Calculated properties

| Compound | Space group | Case | Theory | Result |
|---|---|---|---|---|
| trigonal Zr6Ge2N | P-31m | +1% biaxial strain in the (11-20) plane | r²SCAN | lattice parameter along the a axis 6.287 Å; cell length c 5.497 Å; mass per unit volume 6.300 g cm⁻³; nearest-neighbor distance averaged over all atoms 2.417 Å; minimum first-shell distance around N 2.352 Å; longest center-to-vertex distance in the N coordination polyhedron 2.355 Å |
| monoclinic ordered BaAl1.5Ga0.5Se4 | Pm | - | HSE | lattice parameter along the a axis 6.231 Å; lattice constant b 11.50 Å; cell length c 6.514 Å; mass per unit volume 4.280 g cm⁻³; nearest-neighbor distance averaged over all atoms 2.535 Å; lattice angle β of the conventional cell 118.5 ° |
| FeIr2 | P21/m | - | GGA-PBEsol | lattice parameter along the a axis 3.698 Å; lattice constant b 3.779 Å; cell length c 5.932 Å; mass per unit volume 18.56 g cm⁻³; nearest-neighbor distance averaged over all atoms 2.620 Å; lattice angle β of the conventional cell 108.1 ° |
| C10H4Bi2S2 | P21/c | +1% biaxial strain in the (001) plane | r2SCAN+D3(BJ) | lattice parameter along the a axis 3.565 Å; lattice constant b 9.055 Å; cell length c 16.22 Å; mass per unit volume 3.884 g cm⁻³; nearest-neighbor distance averaged over all atoms 1.384 Å; minimum first-shell distance around S 1.708 Å |
| hexagonal europium silver gold arsenide Eu2AgAuAs2 | P-6m2 | +1% uniaxial strain along [1-100] | GGA-PBEsol | lattice parameter along the a axis 4.471 Å; cell length c 7.816 Å; mass per unit volume 9.371 g cm⁻³; nearest-neighbor distance averaged over all atoms 2.785 Å; minimum first-shell distance around Eu 3.216 Å; longest center-to-vertex distance in the Eu coordination polyhedron 3.257 Å |
| triclinic C14N2H6SeS | P1 | - | r2SCAN+D3(BJ) | lattice parameter along the a axis 3.836 Å; lattice constant b 5.881 Å; cell length c 12.29 Å; mass per unit volume 1.908 g cm⁻³; nearest-neighbor distance averaged over all atoms 1.254 Å |
| monoclinic lead cadmium tin selenide Pb6CdSnSe8 | P2/m | -1% uniaxial strain along [100] | HSE | lattice parameter along the a axis 7.400 Å; lattice constant b 4.319 Å; cell length c 14.31 Å; mass per unit volume 7.758 g cm⁻³; nearest-neighbor distance averaged over all atoms 2.984 Å; minimum first-shell distance around Se 2.899 Å |
| hexagonal intermetallic HfAuZn4 | P6/mmm | -2.4% uniaxial strain along [0001] | r²SCAN | lattice parameter along the a axis 4.334 Å; cell length c 5.738 Å; mass per unit volume 11.33 g cm⁻³; nearest-neighbor distance averaged over all atoms 2.625 Å; minimum first-shell distance around Zn 2.502 Å; longest center-to-vertex distance in the Zn coordination polyhedron 2.502 Å |
| monoclinic intermetallic FePd4Ni4 | C2/m | +1% biaxial strain in the (100) plane | GGA-PBEsol | lattice parameter along the a axis 8.058 Å; lattice constant b 3.769 Å; cell length c 7.845 Å; mass per unit volume 10.44 g cm⁻³; nearest-neighbor distance averaged over all atoms 2.543 Å; minimum first-shell distance around Fe 2.589 Å |
| rhombohedral In4NAs2Sb | R3m | - | r²SCAN | lattice parameter along the a axis 4.192 Å; cell length c 41.91 Å; mass per unit volume 5.818 g cm⁻³; nearest-neighbor distance averaged over all atoms 2.488 Å |
| cubic intermetallic Au2CuSn | Fm-3m | at 6 GPa | r²SCAN | lattice parameter along the a axis 6.465 Å; mass per unit volume 14.16 g cm⁻³; nearest-neighbor distance averaged over all atoms 2.800 Å; minimum first-shell distance around Cu 2.800 Å; longest center-to-vertex distance in the Cu coordination polyhedron 2.800 Å; ΔV/V_0 -4.780 % |
| trigonal Al2B4N5P | P3m1 | - | rev-vdW-DF2 | lattice parameter along the a axis 2.604 Å; cell length c 23.68 Å; mass per unit volume 2.367 g cm⁻³; nearest-neighbor distance averaged over all atoms 1.721 Å |